Relaxed structures from a DFT study of interstitial Cu at the B core of the 30° Shockley partial in BP (F-43m)

They can include metastable forms and reference structures, such as a clean host or a free molecule. Learned potentials proposed many of the starting structures, and made any amorphous part.

The defect in the perfect supercell (B288CuP288, charge -1), relaxed in r2SCAN:
577
Lattice="16.6672 -15.714 0 16.6672 15.714 0 0 0 12.8304" pbc="T T T"
P 16.676 -13.746 0
B 18.526 -13.094 -0.001
P 18.523 -11.129 0
B 20.374 -10.477 0.001
P 14.817 -8.51 -0.001
P 20.371 -8.513 0.002
B 16.669 -7.856 0
B 22.223 -7.862 0.003
P 11.111 -5.892 -0.001
P 16.667 -5.893 0.001
P 22.22 -5.897 0.003
B 12.963 -5.239 0
B 18.519 -5.238 0.002
B 24.072 -5.247 0.005
P 7.409 -3.274 -0.001
P 12.963 -3.275 0
P 18.517 -3.274 0.002
P 24.06 -3.283 0.007
P 29.645 -3.283 0.009
B 9.26 -2.62 -0.001
B 14.815 -2.62 0.001
B 20.368 -2.618 0.003
B 25.905 -2.649 0.036
P 3.709 -0.655 -0.001
P 9.261 -0.656 0
P 14.814 -0.656 0.001
P 20.362 -0.654 0.004
P 31.516 -0.655 0.012
B 0.022 0.003 0.003
B 5.559 -0.001 -0.001
B 11.112 -0.003 0.001
B 16.665 -0.001 0.002
B 22.211 0.005 0.005
B 27.797 0.028 0.029
P 5.558 1.963 0
P 11.112 1.961 0.002
P 16.665 1.963 0.002
P 22.215 1.969 0.001
P 27.781 1.98 0.002
B 7.41 2.615 0.001
B 12.964 2.615 0.002
B 18.516 2.62 0.001
B 24.065 2.628 0.003
P 7.409 4.579 0.002
P 12.965 4.577 0.003
P 18.517 4.584 0
P 24.07 4.591 0
B 9.261 5.23 0.004
B 14.816 5.235 0.002
B 20.368 5.24 -0.001
P 9.26 7.192 0.005
P 14.817 7.198 0.002
P 20.37 7.204 -0.001
B 11.117 7.834 0.009
B 16.668 7.856 0
P 11.123 9.789 0.018
P 16.67 9.82 0
B 12.969 10.466 0.003
B 14.826 13.094 0
P 25.849 -0.601 0.126
B 15.746 -13.093 1.602
P 15.744 -11.129 1.603
P 21.3 -11.132 1.605
B 12.037 -10.474 1.602
B 17.596 -10.476 1.603
P 12.037 -8.51 1.602
P 17.594 -8.512 1.604
P 23.15 -8.515 1.607
B 8.332 -7.855 1.602
B 13.89 -7.857 1.603
B 19.446 -7.858 1.605
P 8.333 -5.891 1.602
P 13.89 -5.893 1.603
P 19.444 -5.894 1.606
P 25 -5.898 1.609
B 10.185 -5.238 1.603
B 15.741 -5.239 1.605
B 21.296 -5.239 1.607
B 26.853 -5.248 1.61
P 4.632 -3.273 1.602
P 10.186 -3.275 1.603
P 15.74 -3.275 1.605
P 21.29 -3.274 1.608
P 26.854 -3.283 1.619
B 6.484 -2.619 1.603
B 12.038 -2.621 1.604
B 17.591 -2.619 1.606
B 23.14 -2.619 1.612
B 28.705 -2.62 1.603
P 0.939 -0.654 1.607
P 6.485 -0.656 1.603
P 12.038 -0.657 1.604
P 17.588 -0.655 1.606
P 23.114 -0.652 1.621
P 28.712 -0.653 1.613
B 2.788 0 1.605
B 8.336 -0.002 1.604
B 13.888 -0.003 1.605
B 19.437 0.002 1.607
B 30.565 0.003 1.603
P 2.783 1.964 1.604
P 8.336 1.961 1.605
P 13.889 1.961 1.606
P 19.439 1.966 1.605
P 24.985 1.994 1.618
P 30.56 1.967 1.603
B 4.634 2.618 1.604
B 10.187 2.614 1.606
B 15.739 2.617 1.605
B 21.289 2.623 1.605
B 26.848 2.626 1.607
P 10.188 4.577 1.607
P 15.741 4.581 1.605
P 21.292 4.588 1.604
P 26.849 4.59 1.604
B 6.484 5.235 1.606
B 12.04 5.228 1.609
B 17.591 5.238 1.604
B 23.143 5.245 1.603
P 12.042 7.189 1.612
P 17.592 7.202 1.604
P 23.146 7.207 1.602
B 8.335 7.851 1.608
B 13.892 7.851 1.607
B 19.444 7.859 1.603
P 13.893 9.815 1.607
P 19.445 9.822 1.603
B 15.744 10.475 1.604
B 21.297 10.478 1.602
P 15.748 12.44 1.605
B 17.599 13.095 1.603
B 24.94 0.04 1.689
P 16.671 -13.749 3.206
B 18.523 -13.095 3.206
P 12.964 -11.129 3.206
P 18.521 -11.131 3.207
B 14.816 -10.476 3.206
B 20.373 -10.477 3.208
P 9.258 -8.507 3.206
P 14.816 -8.511 3.207
P 20.372 -8.512 3.209
B 11.111 -7.856 3.206
B 16.668 -7.858 3.208
B 22.224 -7.859 3.21
P 11.111 -5.892 3.207
P 16.666 -5.893 3.209
P 22.222 -5.894 3.211
B 7.407 -5.237 3.206
B 12.963 -5.239 3.207
B 18.518 -5.239 3.21
B 24.074 -5.24 3.211
P 7.409 -3.273 3.206
P 12.963 -3.275 3.208
P 18.514 -3.275 3.21
P 24.07 -3.275 3.212
P 29.633 -3.276 3.208
B 3.707 -2.618 3.206
B 9.261 -2.62 3.207
B 14.814 -2.621 3.209
B 20.365 -2.618 3.212
B 25.922 -2.619 3.213
P 3.71 -0.654 3.207
P 9.261 -0.656 3.208
P 14.812 -0.657 3.209
P 20.355 -0.654 3.214
P 25.922 -0.653 3.23
P 31.489 -0.654 3.207
B 0.006 0.001 3.206
B 5.561 -0.001 3.207
B 11.113 -0.003 3.209
B 16.662 -0.001 3.209
B 22.2 0.005 3.219
B 27.776 0.005 3.209
P 5.559 1.964 3.208
P 11.113 1.961 3.21
P 16.664 1.963 3.209
P 22.212 1.971 3.211
P 27.778 1.969 3.207
B 7.41 2.617 3.209
B 12.965 2.614 3.211
B 18.514 2.62 3.209
B 24.062 2.637 3.216
B 29.631 2.621 3.205
P 7.41 4.581 3.209
P 12.965 4.577 3.211
P 18.516 4.584 3.208
P 24.068 4.597 3.21
B 9.262 5.234 3.21
B 14.816 5.235 3.21
B 20.367 5.242 3.207
B 25.923 5.243 3.207
P 9.261 7.198 3.211
P 14.817 7.199 3.21
P 20.369 7.205 3.206
B 11.114 7.85 3.212
B 16.668 7.856 3.208
B 22.22 7.862 3.205
P 11.114 9.815 3.212
P 16.669 9.82 3.207
P 22.222 9.825 3.205
B 12.965 10.473 3.208
B 18.52 10.476 3.206
P 18.523 12.44 3.207
B 14.818 13.095 3.206
B 15.744 -13.094 4.809
P 15.743 -11.13 4.81
P 21.3 -11.132 4.812
B 12.037 -10.474 4.809
B 17.595 -10.476 4.81
P 12.037 -8.51 4.81
P 17.594 -8.512 4.811
P 23.15 -8.514 4.813
B 8.331 -7.853 4.809
B 13.889 -7.857 4.81
B 19.446 -7.858 4.812
P 8.333 -5.891 4.81
P 13.889 -5.893 4.811
P 19.445 -5.893 4.813
P 25.001 -5.895 4.814
B 10.186 -5.238 4.81
B 15.741 -5.239 4.812
B 21.296 -5.238 4.814
B 26.852 -5.241 4.814
P 4.632 -3.273 4.81
P 10.187 -3.274 4.811
P 15.739 -3.275 4.813
P 21.292 -3.274 4.814
P 26.852 -3.274 4.813
B 6.484 -2.619 4.81
B 12.038 -2.621 4.812
B 17.589 -2.619 4.813
B 23.142 -2.618 4.813
B 28.703 -2.618 4.811
P 0.932 -0.654 4.809
P 6.487 -0.656 4.811
P 12.038 -0.657 4.812
P 17.584 -0.655 4.813
P 23.137 -0.652 4.812
P 28.705 -0.653 4.809
B 2.783 0 4.809
B 8.337 -0.002 4.811
B 13.888 -0.003 4.813
B 19.43 0.002 4.813
B 24.988 0.009 4.811
B 30.559 0.002 4.809
P 2.782 1.964 4.81
P 8.337 1.962 4.812
P 13.89 1.96 4.813
P 19.437 1.967 4.812
P 24.994 1.975 4.81
P 30.558 1.966 4.809
B 4.633 2.618 4.811
B 10.188 2.616 4.813
B 15.739 2.617 4.813
B 21.286 2.626 4.811
B 26.849 2.625 4.809
P 10.188 4.579 4.813
P 15.741 4.581 4.813
P 21.29 4.59 4.811
P 26.85 4.588 4.809
B 6.484 5.236 4.813
B 12.039 5.233 4.814
B 17.591 5.238 4.812
B 23.14 5.251 4.81
P 12.04 7.197 4.814
P 17.593 7.202 4.811
P 23.144 7.211 4.81
B 8.335 7.854 4.814
B 13.89 7.854 4.813
B 19.444 7.859 4.811
P 13.891 9.82 4.812
P 19.445 9.822 4.81
B 15.742 10.476 4.811
B 21.297 10.478 4.81
P 15.743 12.44 4.81
B 17.596 13.096 4.809
P 16.672 -13.748 6.412
B 18.523 -13.095 6.413
P 12.964 -11.128 6.412
P 18.521 -11.13 6.414
B 14.816 -10.475 6.413
B 20.373 -10.476 6.415
P 9.258 -8.507 6.413
P 14.816 -8.511 6.414
P 20.372 -8.512 6.416
B 11.111 -7.856 6.413
B 16.668 -7.857 6.415
B 22.224 -7.858 6.417
P 11.111 -5.892 6.414
P 16.666 -5.893 6.416
P 22.222 -5.894 6.417
B 7.407 -5.237 6.414
B 12.963 -5.239 6.415
B 18.518 -5.239 6.417
B 24.074 -5.239 6.417
P 7.409 -3.273 6.414
P 12.963 -3.275 6.416
P 18.515 -3.274 6.417
P 24.071 -3.275 6.416
P 29.633 -3.275 6.414
B 3.707 -2.618 6.413
B 9.261 -2.62 6.415
B 14.814 -2.62 6.417
B 20.365 -2.618 6.416
B 25.922 -2.618 6.413
P 3.711 -0.654 6.412
P 9.261 -0.656 6.415
P 14.812 -0.657 6.417
P 20.356 -0.653 6.413
P 25.924 -0.651 6.393
P 31.49 -0.654 6.41
B 0.007 0.001 6.411
B 5.561 -0.001 6.413
B 11.113 -0.003 6.416
B 16.662 -0.001 6.418
B 22.201 0.006 6.407
B 27.777 0.005 6.409
P 5.559 1.964 6.414
P 11.113 1.961 6.417
P 16.664 1.963 6.417
P 22.213 1.971 6.412
P 27.778 1.97 6.411
B 7.411 2.617 6.415
B 12.964 2.614 6.417
B 18.514 2.621 6.417
B 24.062 2.638 6.404
B 29.631 2.621 6.411
P 7.41 4.581 6.416
P 12.965 4.577 6.416
P 18.516 4.585 6.416
P 24.068 4.598 6.409
B 9.262 5.234 6.417
B 14.816 5.235 6.416
B 20.367 5.242 6.415
B 25.923 5.244 6.411
P 9.261 7.198 6.417
P 14.817 7.199 6.415
P 20.369 7.205 6.414
B 11.114 7.851 6.416
B 16.668 7.856 6.415
B 22.22 7.862 6.414
P 11.114 9.815 6.415
P 16.669 9.82 6.414
P 22.222 9.825 6.414
B 12.965 10.474 6.416
B 18.52 10.476 6.414
P 18.523 12.44 6.412
B 14.818 13.095 6.414
B 24.943 0.044 7.934
B 15.747 -13.093 8.015
P 15.745 -11.129 8.016
P 21.3 -11.132 8.019
B 12.038 -10.474 8.016
B 17.596 -10.476 8.018
P 12.037 -8.51 8.017
P 17.595 -8.511 8.019
P 23.15 -8.515 8.02
B 8.332 -7.855 8.017
B 13.89 -7.857 8.018
B 19.446 -7.857 8.02
P 8.333 -5.891 8.018
P 13.89 -5.893 8.019
P 19.445 -5.893 8.02
P 25 -5.897 8.019
B 10.186 -5.238 8.018
B 15.741 -5.239 8.02
B 21.296 -5.239 8.02
B 26.853 -5.247 8.019
P 4.632 -3.273 8.017
P 10.186 -3.275 8.019
P 15.74 -3.275 8.02
P 21.291 -3.273 8.019
P 26.855 -3.281 8.009
B 6.484 -2.619 8.017
B 12.038 -2.621 8.02
B 17.591 -2.619 8.021
B 23.141 -2.617 8.016
B 28.706 -2.618 8.019
P 0.94 -0.654 8.011
P 6.485 -0.656 8.018
P 12.038 -0.657 8.02
P 17.588 -0.655 8.021
P 23.116 -0.65 8.005
P 28.714 -0.652 8.004
B 2.788 0.001 8.014
B 8.336 -0.002 8.019
B 13.888 -0.003 8.021
B 19.437 0.002 8.019
B 30.566 0.004 8.013
P 2.784 1.965 8.016
P 8.336 1.961 8.019
P 13.889 1.961 8.021
P 19.439 1.967 8.02
P 24.986 1.996 8.002
P 30.561 1.967 8.014
B 4.634 2.618 8.018
B 10.187 2.614 8.02
B 15.739 2.618 8.021
B 21.29 2.624 8.018
B 26.849 2.628 8.011
P 10.188 4.578 8.02
P 15.741 4.582 8.02
P 21.292 4.588 8.018
P 26.85 4.591 8.014
B 6.484 5.235 8.02
B 12.04 5.228 8.018
B 17.591 5.239 8.02
B 23.144 5.245 8.016
P 12.042 7.19 8.016
P 17.593 7.203 8.019
P 23.146 7.207 8.017
B 8.335 7.852 8.02
B 13.892 7.851 8.019
B 19.444 7.859 8.018
P 13.893 9.816 8.017
P 19.445 9.822 8.018
B 15.744 10.475 8.018
B 21.297 10.478 8.018
P 15.748 12.44 8.014
B 17.599 13.095 8.015
P 25.85 -0.599 9.497
P 16.677 -13.746 9.618
B 18.526 -13.093 9.62
P 12.967 -11.125 9.62
P 18.523 -11.129 9.621
B 14.819 -10.473 9.62
B 20.374 -10.477 9.623
P 9.258 -8.509 9.621
P 14.817 -8.51 9.621
P 20.371 -8.513 9.623
B 11.111 -7.856 9.621
B 16.669 -7.856 9.623
B 22.223 -7.861 9.624
P 11.111 -5.892 9.622
P 16.667 -5.892 9.623
P 22.22 -5.897 9.625
B 7.407 -5.237 9.621
B 12.963 -5.239 9.623
B 18.519 -5.238 9.624
B 24.073 -5.246 9.624
P 7.409 -3.273 9.622
P 12.963 -3.275 9.623
P 18.517 -3.274 9.625
P 24.062 -3.281 9.621
P 29.645 -3.284 9.613
B 3.707 -2.618 9.62
B 9.26 -2.62 9.622
B 14.815 -2.62 9.624
B 20.369 -2.618 9.624
B 25.907 -2.645 9.593
P 3.709 -0.655 9.62
P 9.261 -0.656 9.623
P 14.814 -0.656 9.625
P 20.363 -0.653 9.623
P 31.517 -0.654 9.604
B 0.023 0.003 9.613
B 5.56 -0.001 9.621
B 11.112 -0.003 9.624
B 16.664 -0.001 9.625
B 22.212 0.006 9.62
B 27.799 0.031 9.586
P 5.558 1.963 9.622
P 11.112 1.961 9.624
P 16.665 1.963 9.624
P 22.216 1.97 9.622
P 27.783 1.982 9.615
B 7.41 2.615 9.623
B 12.964 2.615 9.625
B 18.516 2.62 9.624
B 24.066 2.629 9.618
B 29.638 2.625 9.617
P 7.408 4.579 9.624
P 12.965 4.578 9.624
P 18.517 4.584 9.623
P 24.07 4.591 9.62
B 9.261 5.23 9.624
B 14.816 5.235 9.624
B 20.368 5.24 9.622
B 25.924 5.241 9.62
P 9.26 7.192 9.623
P 14.817 7.198 9.624
P 20.37 7.204 9.622
B 11.117 7.834 9.619
B 16.668 7.856 9.623
B 22.221 7.86 9.621
P 11.123 9.79 9.61
P 16.67 9.82 9.622
P 22.223 9.823 9.621
B 12.969 10.466 9.622
B 18.52 10.476 9.621
P 18.523 12.44 9.62
B 14.827 13.094 9.619
B 15.76 -13.082 11.224
P 15.75 -11.122 11.225
P 21.298 -11.135 11.227
B 12.038 -10.475 11.224
B 17.6 -10.471 11.226
P 12.037 -8.51 11.225
P 17.597 -8.509 11.227
P 23.145 -8.523 11.229
B 8.332 -7.855 11.225
B 13.89 -7.857 11.226
B 19.448 -7.856 11.227
P 8.333 -5.892 11.225
P 13.89 -5.893 11.226
P 19.445 -5.892 11.228
P 24.984 -5.923 11.23
B 26.855 -5.355 11.231
B 10.185 -5.238 11.225
B 15.741 -5.239 11.227
B 21.297 -5.239 11.229
P 26.852 -3.435 11.229
P 4.632 -3.273 11.225
P 10.186 -3.275 11.226
P 15.741 -3.275 11.228
P 21.294 -3.273 11.229
B 6.483 -2.619 11.225
B 12.038 -2.621 11.227
B 17.592 -2.619 11.228
B 23.147 -2.618 11.229
B 28.748 -2.649 11.226
Cu 26.857 -1.312 11.226
P 0.937 -0.655 11.224
P 6.484 -0.656 11.226
P 12.038 -0.657 11.227
P 17.59 -0.655 11.228
P 23.127 -0.651 11.227
P 28.857 -0.6 11.224
B 2.786 0 11.224
B 8.336 -0.002 11.227
B 13.889 -0.003 11.228
B 19.44 0.002 11.228
B 24.956 0.032 11.226
B 30.668 0.037 11.222
P 2.782 1.963 11.225
P 8.336 1.961 11.227
P 13.889 1.961 11.228
P 19.44 1.966 11.228
P 24.99 1.984 11.226
P 30.58 1.991 11.223
B 4.633 2.616 11.226
B 10.187 2.615 11.228
B 15.74 2.617 11.228
B 21.291 2.623 11.227
B 26.851 2.621 11.224
P 10.187 4.578 11.229
P 15.741 4.582 11.228
P 21.293 4.587 11.226
P 26.851 4.587 11.224
B 6.481 5.23 11.228
B 12.04 5.23 11.229
B 17.592 5.238 11.227
B 23.144 5.242 11.225
P 12.042 7.192 11.229
P 17.592 7.202 11.227
P 23.146 7.206 11.225
B 8.328 7.835 11.229
B 13.892 7.851 11.228
B 19.444 7.858 11.226
P 13.893 9.816 11.227
P 19.445 9.822 11.225
B 15.744 10.474 11.226
B 21.297 10.477 11.225
P 15.748 12.439 11.225
B 17.599 13.095 11.224
P 12.966 -11.126 12.828
B 14.819 -10.473 12.829
P 9.258 -8.509 12.828
B 11.111 -7.856 12.829
B 7.407 -5.237 12.829
B 3.707 -2.619 12.829
B 29.637 2.624 12.829
B 25.924 5.24 12.829
B 22.221 7.86 12.829
P 22.223 9.823 12.828
B 18.52 10.476 12.829
P 18.523 12.44 12.829
